## Sc₂CuGe₃ (space group #187)
r2SCAN results
calculated density: 5.955 g/cc
average nearest-neighbor distance: 2.624 Å
lattice parameter a: 4.260 Å
lattice constant c: 6.589 Å
mean distance between the Ge site and its first-shell neighbors: 2.698 Å

## CoNi2Cu2 (space group Imm2)
r2SCAN results
calculated density: 9.212 g/cc
average nearest-neighbor distance: 2.463 Å
lattice parameter a: 2.479 Å
unit cell dimension b: 3.564 Å
lattice constant c: 12.38 Å
Co-site bond length averaged over the 12 nearest neighbours: 2.490 Å

## BaMnAs (space group #129)
PBEsol results
calculated density: 5.712 g/cc
average nearest-neighbor distance: 2.666 Å
lattice parameter a: 3.894 Å
lattice constant c: 10.24 Å
As-site bond length averaged over the 4 nearest neighbours: 2.405 Å

## LaY₃Zn₃Ga (space group #160), R3m ordered phase, 25% dissimilar pairs
r2SCAN results
calculated density: 5.891 g/cc
average nearest-neighbor distance: 3.071 Å
lattice parameter a: 5.099 Å
lattice constant c: 50.44 Å

## Ge₄SeSTe₂ (space group #82)
r2SCAN results
calculated density: 5.109 g/cc
average nearest-neighbor distance: 2.652 Å
lattice parameter a: 7.189 Å
lattice constant c: 8.260 Å
Ge-site bond length averaged over the 4 nearest neighbours: 2.749 Å

## CaTe (space group R-3m)
rev-vdW-DF2 results
calculated density: 3.264 g/cc
average nearest-neighbor distance: 3.048 Å
lattice parameter a: 5.213 Å
lattice constant c: 21.75 Å
Ca-site bond length averaged over the 4 nearest neighbours: 3.068 Å
measured: CaTe (B1, Fm-3m): density = 4.33 g/cm³

## OsSe₄ (space group #12)
r2SCAN results
calculated density: 7.630 g/cc
average nearest-neighbor distance: 2.438 Å
lattice parameter a: 11.86 Å
unit cell dimension b: 3.836 Å
lattice constant c: 4.954 Å
β (conventional cell): 102.1 degrees

## CaHgSn (space group #194)
PBEsol results
calculated density: 7.724 g/cc
average nearest-neighbor distance: 2.992 Å
lattice parameter a: 4.845 Å
lattice constant c: 7.600 Å
Hg-site bond length averaged over the 3 nearest neighbours: 2.797 Å

## MnO₄ (space group #10), antiferromagnetic order between adjacent (100) planes
rev-vdW-DF2 results
calculated density: 3.785 g/cc
average nearest-neighbor distance: 1.606 Å

## V₅Ru₄Ir (space group #123)
r2SCAN results
calculated density: 10.44 g/cc
average nearest-neighbor distance: 2.577 Å
lattice parameter a: 2.897 Å
lattice constant c: 16.14 Å
Ir-site bond length averaged over the 14 nearest neighbours: 2.852 Å

## NbNi₇ (space group #225)
PBEsol results
calculated density: 9.363 g/cc
average nearest-neighbor distance: 2.509 Å
lattice parameter a: 7.096 Å
Nb-site bond length averaged over the 12 nearest neighbours: 2.509 Å

## Mn₄C₃O (space group #166)
r2SCAN results
calculated density: 6.174 g/cc
average nearest-neighbor distance: 2.045 Å
lattice parameter a: 2.945 Å
lattice constant c: 29.21 Å
Mn-site bond length averaged over the 6 nearest neighbours: 2.093 Å

## Sr₂FeIr₄Ge₃ (space group #115)
r2SCAN results
calculated density: 10.86 g/cc
average nearest-neighbor distance: 2.647 Å
lattice parameter a: 4.226 Å
lattice constant c: 10.43 Å
Sr-site bond length averaged over the 16 nearest neighbours: 3.302 Å

## Sc₂Ge₂S₇ (space group #12)
r2SCAN results
calculated density: 2.977 g/cc
average nearest-neighbor distance: 2.270 Å
lattice parameter a: 8.457 Å
unit cell dimension b: 10.52 Å
lattice constant c: 5.904 Å
β (conventional cell): 102.7 degrees

## HoSCl (space group #59)
rev-vdW-DF2 results
calculated density: 4.917 g/cc
average nearest-neighbor distance: 2.671 Å
lattice parameter a: 4.015 Å
unit cell dimension b: 5.327 Å
lattice constant c: 7.340 Å
Cl-site bond length averaged over the 2 nearest neighbours: 2.653 Å

## Al2SnN (space group P63/mmc)
r2SCAN results
calculated density: 5.116 g/cc
average nearest-neighbor distance: 2.309 Å
lattice parameter a: 2.976 Å
lattice constant c: 15.81 Å
Al-site bond length averaged over the 3 nearest neighbours: 2.087 Å

## Ta₇Ni (space group #229), (110)-plane biaxial strain: +0.75%
r2SCAN results
calculated density: 16.01 g/cc
average nearest-neighbor distance: 2.800 Å
minimum first-shell distance around Ta: 2.800 Å
largest Ta–ligand distance in the first coordination shell: 2.831 Å
εzz (z normal to the (110) plane): -0.942 %

## Co₅SnAs₂ (space group #71)
r2SCAN results
calculated density: 8.776 g/cc
average nearest-neighbor distance: 2.349 Å
lattice parameter a: 3.547 Å
unit cell dimension b: 5.482 Å
lattice constant c: 10.96 Å
mean distance between the Co site and its first-shell neighbors: 2.580 Å

## Ca₄PdSe₆ (space group #167)
PBEsol results
calculated density: 4.701 g/cc
average nearest-neighbor distance: 2.696 Å
lattice parameter a: 11.38 Å
lattice constant c: 14.00 Å
mean distance between the Se site and its first-shell neighbors: 2.563 Å

## Y₃CuSe₆ (space group #2)
r2SCAN results
calculated density: 5.278 g/cc
average nearest-neighbor distance: 2.624 Å
lattice parameter a: 4.279 Å
unit cell dimension b: 6.969 Å
lattice constant c: 8.762 Å
mean distance between the Se site and its first-shell neighbors: 2.723 Å

## TiSnPtTe₆ (space group #8)
r2SCAN+rVV10 results
calculated density: 7.105 g/cc
average nearest-neighbor distance: 2.755 Å
lattice parameter a: 15.10 Å
unit cell dimension b: 3.998 Å
lattice constant c: 9.093 Å
β (conventional cell): 106.3 degrees

## HgBr (space group I4/mmm)
HSE06+D3 results
calculated density: 7.301 g/cc
average nearest-neighbor distance: 2.556 Å
lattice parameter a: 4.761 Å
lattice constant c: 11.26 Å
mean distance between the Br site and its first-shell neighbors: 2.556 Å
measured: density = 7.51 g/cm³, a = 4.659, c = 11.132 Å (tetragonal)

## CuAg₂NbS₃Te (space group #8), Cm ordered phase, 50% dissimilar pairs
HSE06 results
calculated density: 4.585 g/cc
average nearest-neighbor distance: 2.410 Å
lattice parameter a: 14.33 Å
unit cell dimension b: 8.512 Å
lattice constant c: 8.264 Å
β (conventional cell): 121.1 degrees

## Ni3Pb4 (space group C2/m)
r2SCAN results
calculated density: 11.91 g/cc
average nearest-neighbor distance: 2.656 Å
lattice parameter a: 12.73 Å
unit cell dimension b: 4.169 Å
lattice constant c: 5.460 Å
β (conventional cell): 104.8 degrees